{"compound": "SrCaMgP2", "space_group": "Cmc2_1", "method": "r2SCAN+rVV10", "bulk modulus [GPa]": 50}
{"compound": "zincblende Ge0.5Si0.5", "space_group": "F-43m", "system": "temperature: 300, bands: hse06, doping: 19", "method": "r2SCAN's bands fitted to HSE06's (with spin-orbit coupling)", "band gap of the bands used, in HSE06 with spin-orbit coupling, negative for an overlap [eV]": 1.04}
{"compound": "BaGa2SiS6", "space_group": "P1", "method": "hybrid DFT (HSE06)", "volume [Å³ per atom]": 23.5}
{"compound": "SrGa2O4", "space_group": "P21/c", "system": "(100) surface", "method": "DFT (r2SCAN)", "ionization energy [eV]": 5.44}
{"compound": "PdSnSe3", "space_group": "C2/m", "method": "r2SCAN+rVV10", "calculated least direct gap [eV]": 1.12}
{"compound": "NiHf2N2", "space_group": "I4/mmm", "system": "(001) surface, no spin", "method": "DFT (r2SCAN)", "surface energy [J/m²]": 1.51}
{"compound": "CdZn3Se4", "space_group": "P-43m", "method": "DFT (r2SCAN)", "lattice thermal conductivity along a at 300 K by the Boltzmann equation in r2SCAN [W/(m K)]": 8.30, "lattice thermal conductivity along b at 300 K by the Boltzmann equation in r2SCAN [W/(m K)]": 8.30, "lattice thermal conductivity along c at 300 K by the Boltzmann equation in r2SCAN [W/(m K)]": 8.30, "free path beyond which half of the heat is carried at 300 K by the Boltzmann equation in r2SCAN [nm]": 114.7, "mean lattice thermal conductivity with one isotope of each element at 300 K by the Boltzmann equation in r2SCAN [W/(m K)]": 8.52, "share of the heat-carrying phonons' scattering that is by four-phonon collisions at 300 K by the Boltzmann equation in r2SCAN [%]": 15.8}
{"compound": "ordered ZnSe0.2S0.8", "space_group": "I-4", "method": "G0W0 from r2SCAN, with spin-orbit coupling where it matters, at 300 K", "density-of-states mass of the electrons by G0W0 [mₑ]": 0.18}
{"compound": "LaS5", "space_group": "Cmcm", "system": "(021) surface", "method": "r2SCAN+D4", "remark": "perhaps lowered by a distortion", "surface energy [J/m²]": 0.18}
{"compound": "AgCdInSe3", "space_group": "C2221", "method": "DFT (r2SCAN)", "density [g/cm³]": 5.59, "energy above competing phases [meV/atom]": 2, "cohesive energy [eV/atom]": 2.93}
{"compound": "SrSmAl3O7", "space_group": "Cmm2", "method": "DFT (r2SCAN)", "density [g/cm³]": 4.53, "energy above competing phases [meV/atom]": 10}
{"compound": "Cs2Se", "space_group": "Pnma", "method": "HSE06+D3", "magnetic moment [μB per atom]": 0.00}
{"compound": "Fe4Ni", "space_group": "R-3m", "method": "DFT (r2SCAN)", "volume [Å³ per atom]": 11.7}
{"compound": "ZrTiCo", "space_group": "Pnma", "method": "DFT (r2SCAN)", "ratio of the second-greatest to the greatest of the three principal plasma energies": 0.89, "share of sunlight that a flat surface absorbs [%]": 43, "transmittance of daylight through a film 10 nm thick [%]": 16, "plasmonic quality −ε1/ε2 at 633 nm": 0.00, "reflectance at 633 nm [%]": 54, "contrast of the reflectance between polarisations at 633 nm [points]": 10}
{"compound": "PtGeS", "space_group": "Pca21", "method": "r2SCAN+rVV10", "magnetic moment [μB per atom]": 0.00}
{"compound": "InNbS2", "space_group": "P-6m2", "method": "r2SCAN+rVV10, for the best-conducting or the mean polarisation", "remark": "above a zero of ε1 at 0.35 eV that is too damped to count", "energy of the lowest plasmon for the best-conducting or the mean polarisation [eV]": 19.69}